Task: estimate the PBEsol result for monoclinic Hg2Mg4SeTe5 in Cm, monoclinic.
Answer: energy of formation -0.6 eV per atom

Q: What does TM give for hexagonal CGaHfNb in P-6m2, hexagonal?
A: The energy of formation is -0.8 eV per atom.

Q: What does r2SCAN give for monoclinic HgSeSi in P21/m, monoclinic?
A: The energy of formation is 0.1 eV per atom.

Measurements on InAs (F-43m) find a formation enthalpy of -58.6 kJ/mol (298 K).
Task: estimate the LDA result for wurtzite indium(III) arsenide.
Answer: energy of formation -0.2 eV per atom

Task: estimate the LDA result for FeCo2Al3 in I4/mmm (I4/mmm order with 67% unlike pairs).
Answer: energy of formation -0.6 eV per atom

Task: estimate the SOGGA result for Au12Sn3Sb in Fmm2 (remark: doubtful: it includes the strain energy of another functional's geometry).
Answer: energy of formation -0.1 eV per atom

Q: What does MACE-MPA-0 (machine-learned potential) give for tetragonal Mo5Si2V in P-4m2, tetragonal?
A: The energy of formation is -0.4 eV per atom.

Task: estimate the HSE06 result for monoclinic Ag3BaO6Pb2 in C2/m, monoclinic (remark: doubtful: it includes the strain energy of another functional's geometry).
Answer: energy of formation -0.7 eV per atom